DFT results

At the r2SCAN meta-GGA level, an H atom (neighbours Ga at 1.57 Å (which has 3 O); nearest O at 2.78 and 2.79 Å) at an O vacancy holding one H (charge 0; as H on metal; the missing O was bonded to 1 Ga and 3 Zn; nearest metals Ga at 1.9 Å, Zn at 2.4 Å, Zn at 2.6 Å, Ga at 2.8 Å and Zn at 2.9 Å) in gallium zinc oxide (amorphous, 1 Ga per 1 Zn) (remark: not checked against measurements; a learned potential made the glass; this form is never the stable one in HSE06) shows an isotropic ¹H hyperfine coupling of 11.1 MHz, a principal ¹H hyperfine value (smallest in size) of 8.5 MHz, a principal ¹H hyperfine value (middle in size) of 8.7 MHz and a principal ¹H hyperfine value (largest in size) of 16.1 MHz.